Computed values

* monoclinic HfO2 (P21/c), Ca on Hf's site next to Ta on Hf's site, charge -2, spin 1/2, about C1 symmetry, nucleus: Ta with 7 O at 1.96 to 2.26 Å, part of the defect and with the most spin: PBEsol on HSE06 geometries (remark: transition-metal guests' couplings missed their lab check; much of the isotropic part may be the PAW potential's error; the PAW potential made test molecules' isotropic parts too large; the orbital term is left out, and may be large; the isotropic part lacks core polarization) isotropic ¹⁸¹Ta hyperfine coupling a -257 MHz
* ZB gallium arsenide, interstitial Ta, charge +2, spin 3/2, about Td symmetry, nucleus: Ta with 4 Ga at 2.67 to 2.68 Å and 6 As at 2.84 Å, part of the defect and with the most spin: PBEsol on HSE06 geometries (remark: transition-metal guests' couplings missed their lab check; much of the isotropic part may be the PAW potential's error; the PAW potential made test molecules' isotropic parts too large; the orbital term is left out, and may be large; the isotropic part lacks core polarization) isotropic ¹⁸¹Ta hyperfine coupling a -89.2 MHz